We ran RPBE on volume diffusion of Sn in fcc Rh (remark: the same calculation in r2SCAN missed its lab check) and found that its diffusion barrier of the Sn_RhV_Rh pair is 1.77 eV.